Simulation summary

formula  symmetry  method  result
Pt5Se6Te4  P3m1, trigonal  HSE06+D3(BJ)  elastic constant C33 84.22 GPa; elastic constant C44 58.35 GPa; Poisson's ratio (Hill average) 0.254
BaIn2PbO6  R-3  PBEsol  elastic constant C33 117.2 GPa; elastic constant C44 22.34 GPa; Poisson's ratio (Hill average) 0.302; longitudinal speed of sound in a polycrystal 4.584 km/s; transverse speed of sound in a polycrystal 2.443 km/s; elastic Debye temperature 313.8 K